| compound | symmetry | system | method | remark | work function [eV] |
|---|---|---|---|---|---|
| Pt3Si | C2/m | (110) surface, 13.6 Å film | r2SCAN+SOC | - | 5.41 |
| Al$_5$Co$_4$V (110) | P4/mmm, #123 | 5.9 Å film | r²SCAN | doubtful | 4.73 |
| Ni$_2$PdCo$_3$ (11-20) | P3m1, #156 | 6.3 Å film | SOGGA | - | 4.51 |
| PtRuHfSi$_2$ (100) | I-4m2, #119 | 5.9 Å film | GGA-PBEsol | - | 4.75 |
| Bi2AuTe (11-20) surface | R-3m, #166 | 4.2 Å thin film | GGA-PBEsol | - | 3.89 |
| SnZr$_2$Mg (100) | I4/mmm, #139 | 8.6 Å film | HSE | - | 3.80 |
| Hf5S8Se2 | - | neutral Se vacancy in a sheet, 30-atom cell | TASK | doubtful | 4.51 |
| Zr2Pt2Ga | C2/c | (100) surface, 8.8 Å film | HSE | - | 3.93 |
| CuNi$_2$Ru$_2$ (110) | I4/mmm, #139 | 7.4 Å film | r²SCAN | - | 4.85 |
| VHf$_2$N$_3$ (10-10) | P-3m1, #164 | 5.4 Å film | r2SCAN+SOC | doubtful | 3.52 |
| Cu$_4$Ni (110) | I4/m, #87 | 4.0 Å film | r²SCAN | - | 4.50 |
| AuV$_8$ (100) | I4/mmm, #139 | 17.7 Å film | HSE | doubtful: a missing or small moment may come from starting with too little spin, or none | 3.71 |
| NiSiP$_2$ (11-20) | P3m1, #156 | 5.2 Å film | TASK | - | 4.85 |
| Co$_3$RhRu$_3$ (11-20) | R3m, #160 | 3.9 Å film | vdW-DF2 | - | 4.38 |
| Al$_5$Co$_6$Ti (010) | Cmmm, #65 | 12.0 Å film | GGA-PBEsol | - | 4.96 |
| Ni$_3$Ta | - | (0001)-cut slab, about 13 Å thick, with Fe for the outermost Ni | HSE | doubtful: the result may owe much to the strain of another method's geometry | 5.15 |